DFT results

An O atom (of a hydroxyl; neighbours Ga at 2.00 Å (which has 5 O), In at 2.14 Å (6 O); H at 1.022 Å; 1.02 Å from the defect) at interstitial H (charge -1; as a hydroxyl; nearest metals In at 2.3 Å, Ga at 2.5 Å, Ga at 2.6 Å, Ga at 2.7 Å and Zn at 3.0 Å) in amorphous oxide with a metal composition of In:Ga:Zn = 2:3:1 was studied in r2SCAN meta-GGA (remark: not checked against measurements; a learned potential made the glass; metals trap two of the electrons, and in HSE06 such forms are almost never as stable as charge +1; includes a lasting rearrangement of the glass; without the cell's charged background, about 0.2 eV higher per unit of positive charge; with the core hole its sign may differ), where its initial-state contribution to the O 1s binding energy shift from the average over O atoms in the defect-free film equals -0.39 eV and its ΔE$_B$(O 1s, initial state) with respect to the same site in the defect-free cell equals 0.41 eV.
An O atom (neighbours Zn at 1.98 Å (which has 4 O), Zn at 1.98 Å (4 O), Zn at 2.07 Å (4 O), In at 2.17 Å (5 O); 2.45 Å from the defect) at an O vacancy holding one H (charge +1; as H on metal; the missing O was bonded to 2 In and 2 Zn; nearest metals In at 1.8 Å, In at 2.1 Å, Zn at 2.4 Å, Zn at 2.7 Å and Zn at 2.9 Å) in amorphous oxide with a metal composition of In:Ga:Zn = 5:1:6 was studied in r2SCAN meta-GGA (remark: not checked against measurements; a learned potential made the glass; includes a lasting rearrangement of the glass; without the cell's charged background, about 0.2 eV higher per unit of positive charge; with the core hole its sign may differ), where its initial-state contribution to the O 1s binding energy shift from the average over O atoms in the defect-free film equals 0.83 eV and its ΔE$_B$(O 1s, initial state) with respect to the same site in the defect-free cell equals 0.40 eV.